r2SCAN meta-GGA run on Bi3AsO7 (space group C222_1, orthorhombic) finished: average QTAIM atomic volume of Bi = 17.5 Å³, average QTAIM atomic volume of As = 6.5 Å³, average QTAIM atomic volume of O = 13.4 Å³
r2SCAN+U run on NaNi(CO3)2 (space group R-3, rhombohedral) finished: ωp = 1.57 eV, √⟨v_F²⟩ = 2.40 ×10⁵ m/s, ρ·λ = 47.7 ×10⁻¹⁶ Ω m², minimum plasma energy ħω_p = 0.12 eV, maximum plasma energy ħω_p = 1.92 eV, resistivity–mean free path product along the best axis = 31.8 ×10⁻¹⁶ Ω m²
HSE06 hybrid DFT run on cesium mercury palladium fluoride (Cs2HgPdF6) (space group I4/mmm, tetragonal) finished: calculated direct gap Eg^dir = 3.16 eV, calculated SOC-corrected band gap = 2.93 eV, calculated min. direct gap (incl. SOC) = 3.14 eV
r2SCAN meta-GGA run on Fr2RbLaF6 (space group Fm-3m) finished: non-SOC r2SCAN band gap = 6.26 eV
r2SCAN meta-GGA run on hafnium zirconium nitride (Hf2Zr3N4) (space group P-3m1, trigonal) finished: theoretical density = 9.57 g/cc
r2SCAN meta-GGA run on barium scandium nickel phosphide (BaScNi4P4) (space group P4/mmm, tetragonal) finished: ħω_p (intraband, unscreened) = 3.91 eV, lowest unscreened intraband plasma energy over electric-field directions = 2.85 eV, lowest bulk plasmon energy = 16.92 eV, solar absorptance of an opaque sample = 47 %, T_vis of a 10 nm film = 39 %, width of the energy range where the principal components of Re ε differ in sign = 0.00 eV
r2SCAN shifted to the HSE06 gap run on CuGa(SO4)2 (space group C2/m, monoclinic) finished: long-wavelength refractive index = 1.65, high-frequency dielectric constant = 2.72, n at 589 nm = 1.67, long-wavelength birefringence = 0.025, birefringence (λ = 589 nm) = 0.027, Abbe number Vd = 53
r2SCAN meta-GGA run on ZrPt7Ge2 (space group I4/mmm) finished: N(EF) = 0.25 per eV per atom
r2SCAN meta-GGA run on V-Al compound V14Al (space group P4_2/mnm, tetragonal) finished: vanadium 3d density of states at the Fermi energy per eV per vanadium atom = 0.94, aluminum 3p density of states at the Fermi energy per eV per aluminum atom = 0.21
r2SCAN meta-GGA run on Mg-Hf-Rh-Sn compound MgHf2Rh4Sn (space group R-3m, rhombohedral) finished: per-atom electron population of the occupied Sn(5p) states = 2.9, occupied Sn 5p band center relative to the Fermi level = -4.23 eV
r2SCAN + SOC run on GeV4Te8 (space group F-43m, cubic) finished: net spin magnetization = 0.25 T
r2SCAN+U run on Co3Cr3Te2O16 (space group Cm, monoclinic) finished: shear modulus of elasticity = 79.9 GPa, Young's modulus E = 200 GPa, Poisson ratio = 0.25, theoretical density = 5.44 g/cc, inverse volume compressibility = 132 GPa, universal anisotropic index = 0.04